Simulation summary

We ran PBEsol ΔSCF on r2SCAN+rVV10 geometries on a surface O atom (bonded to Si, and to Si of the adsorbate; level with the adsorbate-free surface's top heavy atom) beside the adsorbed product of the step O-H* + SiH2(NEt2)2 → O-SiH2(NEt2)* + HNEt2 on (101)-oriented α-cristobalite SiO2 with a single-silanol surface concentration of 4.9 × 10¹⁴ cm⁻² (adsorption density 0.61 nm⁻²) (remark: its lab check passed, but had no case like this; the product may have lower forms) and found that its O 1s binding energy (referenced to the vacuum level of the adsorbate-free surface, calibrated to one measured line) is 537.95 eV and its O 1s core-level shift with respect to the substrate line is 0.00 eV.